{"formula": "3R-NbS2", "sg": "R3m", "case": "sheet, 1 layer", "xc": "DFT (LDA)", "remark": "doubtful: it includes the strain energy of another functional's geometry", "formation energy [eV/atom]": -1.18}
{"formula": "monoclinic Ga2TeSe", "sg": "Cm, No. 8", "xc": "DFT (LDA)", "remark": "doubtful: it includes the strain energy of another functional's geometry", "formation energy [eV/atom]": -0.42}